DFT results

PET-MAD-S 1.6 (machine-learned potential) gives K2TaNbO6 (space group Amm2) (-0.75% biaxial strain in the (001) plane) a volume of 12.8 Å³ per atom.

PBEsol gives Fe2Pt3Ni3 (space group P-4m2, No. 115) ((001) biaxial strain, ε = -3%) a theoretical band gap of 0.00 eV.

In the lab, GaN (P63mc) shows a formation enthalpy of -160 kJ/mol. r2SCAN+D3(BJ) gives GaN (space group P-6m2) (remark: doubtful: it includes the strain energy of another functional's geometry) a formation energy of 0.29 eV per atom.

SevenNet-0 (machine-learned potential) gives Ge3N2P2 (space group Pm) (+1% biaxial strain in the (001) plane) a volume of 16.8 Å³ per atom.